Crystal  Space group  Functional  Magnetization M [Bohr magnetons per atom]
LaEuFe2O6  Pmn21  HSE06  0.6
Cs4Pb5  P21  r2SCAN  0.0
LiSr2Ir3  R-3m  r2SCAN  0.2
Sr3(BO3)As  P63/mmc  PBE  0.0
TlCo2Te2  I4/mmm  PBEsol  0.0
magnesium selenide  P42/mnm  r²SCANh  0.0
barium metavanadate  C2/m  r²SCAN+rVV10  0.0
Cu3Fe3O8  R-3m  r2SCAN  0.1
ferric chloride  Im-3  r²SCAN+U+rVV10  0.0
TiMnAs  P4/nmm  r2SCAN  0.6
Cs2CdCrCl6  P42/mnm  PBE  0.4
Li5BiS4  P21/m  r²SCAN+rVV10  0.0